Within r²SCAN+rVV10, BaSc<sub>2</sub>Te<sub>4</sub> [No. 62] is found to have a density of 5.49 g/cm³, an energy above competing phases of -32 meV/atom and a cohesive energy of 4.62 eV/atom.